K2NaMnF6 (I4/mmm): theory against experiment

Lattice constant c. Calculations give 8.799 Å with GGA-PBE and 8.746 Å with PBE+U. In the lab it is 8.577 Å (tetragonal distorted elpasolite).

Lattice constant a. Calculations give 5.878 Å with GGA-PBE and 5.895 Å with PBE+U. Measurements give 5.778 Å (tetragonal distorted elpasolite).